formula; functional; result
gallium replacing silicon at site 7, surrounded by 4 Ti, 2 Ge and 2 Si, in an amorphous Ti₀.₃₃(Si,Ge)0.67 film contacting Si₀.₅Ge₀.₅ (sample 4); r2SCAN meta-GGA; "volume added by the dopant 2.05 Å³; energy left once the dopant is taken out 0.00089 eV; volume change left once the dopant is taken out, in size 0.0045 Å³"
Σ27(552) grain boundary in Mo with S for its roomy atom and its tight atom taken out; PET-MAD (a learned potential); "segregation energy per defect -1.50 eV; excess volume 0.883 Å"
oxygen on Ni(111); r²SCAN (VASP, four layers); "O adsorption energy at 1/4 ML -2.59 eV; O adsorption energy from 1/4 to 1/2 ML -1.60 eV; O adsorption energy from 1/2 to 1 ML 0.0254 eV; upright O vibration at 1/4 ML 527 cm⁻¹"
oxygen on a monolayer of Pt on Ru(0001), after 10 L of O2 at 450 K; kinetic Monte Carlo on PET-MAD (a learned potential); oxygen coverage 0.37 ML
C hopping along Si⁰-Si²⁺-NH(for O) at a Si(001)/SiO2 interface, model A (entry 47: Si-Si 2.36 Å, Si-O-Si 147°) at -2.0% strain; PET-MAD (a learned potential); "energy change in the hop 1.60 eV; migration barrier 2.26 eV"
chemisorbed O on 1 ML Ni/Cu(111); the mean of r²SCAN and BEEF-vdW; "O adsorption energy at 1/4 ML -2.63 eV; O adsorption energy from 1/4 to 1/2 ML -1.73 eV; O adsorption energy from 1/2 to 1 ML -0.225 eV; change in work function at 1/4 ML 0.75 eV; upright O vibration at 1/4 ML 473 cm⁻¹; energy of swapping the top two layers under oxygen 0.34 eV/atom"
B in a void of the film (site 1, with no as neighbours) at a contact of amorphous Ti0.50(Si,Ge)0.50 on Si0.5Ge0.5, wide sample 8; HSE06 + spin-orbit coupling; "segregation energy from the bulk -0.148 eV; shift of the electron barrier -0.101 eV"
a Σ9(114) grain boundary in Cu with S in hole 1 and its roomy atom taken out and its tight atom taken out; LDA (SIESTA, on a learned potential's structure, single-ζ); specific resistance 0.6641 fΩ m²
chemisorbed O on 1 ML Hf/Zr(0001); r²SCAN (VASP, free layers: 2, k points: 12, layers: 4); "O adsorption energy at 1/4 ML -6.66 eV; O adsorption energy from 1/4 to 1/2 ML -6.45 eV; O adsorption energy from 1/2 to 1 ML -5.68 eV; change in work function at 1/4 ML -0.31 eV; upright O vibration at 1/4 ML 434 cm⁻¹"
Σ9(114) grain boundary in Mo with O in hole 3 and O for its roomy atom and O for its tight atom; PET-MAD (a learned potential); "segregation energy per defect -2.49 eV; excess volume 1.03 Å"
Ir Σ3(112) with substitutional Si at the expanded GB site; PET-MAD (a learned potential); "segregation energy per defect -0.294 eV; excess volume 0.817 Å"
selenium dopant at void site 2, surrounded by 3 Ti and 7 Si atoms, in an amorphous Ti₀.₅₀Si₀.₅₀ contact layer on silicon (wide sample 2); r²SCAN (VASP, relaxed); "segregation energy from the bulk -2.18 eV; shift of the electron barrier -0.00475 eV; volume added by the dopant 27.9 Å³"